Si(111) with a single hydrogen atom chemisorbed on each first-layer silicon atom, etch step (*Si)GeF3 + HCl(g) → *SiH + GeClF3(g) (HCl breaking the last Ge-Si back bond), in-plane cell area of 1.15 nm² / transition-state theory on RPBE//r2SCAN+rVV10 (remark: r2SCAN+rVV10 missed its lab check on barriers; a lower path may exist) / log10 of the rate of crossing the barrier in s⁻¹ (from the gas at 1 Torr, per free site, 25 °C) -34.3 / log10 of the rate of crossing the barrier in s⁻¹ (from the gas at 1 Torr, per free site, 250 °C) -18.5 / log10 of the rate of crossing the barrier in s⁻¹ (from the gas at 1 Torr, per free site, 600 °C) -9.9